| Formula | Space group | Case | Method | Remark | Result |
|---|---|---|---|---|---|
| O vacancy with 2 added F atoms near the monoclinic HfO2(001)/amorphous SiO2 interface | - | 1.5 Å from interface 1 in m-HfO2 | r²SCAN | one site in one model; a lower state of another sort isn't counted; not checked against measurements | binding energy (positive if bound) relative to 2 separate atoms of interstitial F 3.4 Å into the monoclinic HfO2 (Fermi level at the VBM of monoclinic HfO2) 6.00 eV; binding energy (positive if bound) relative to 2 separate atoms of interstitial F 3.4 Å into the monoclinic HfO2 (Fermi level at mid-gap of monoclinic HfO2) 6.00 eV |
| cubic hafnium nitride | Fm-3m | V dissolved, chemical potentials bounded by the elemental phases or spontaneous vacancy formation, competing compounds not considered | PBEsol on r2SCAN geometries | the same calculation in r2SCAN missed its lab check | activation energy for Hf-vacancy-mediated diffusion at equilibrium under Hf-rich conditions, referenced to the most stable site 5.62 eV; equilibrium E_a for Hf-vacancy-assisted diffusion from the ground-state site, N-rich 3.72 eV |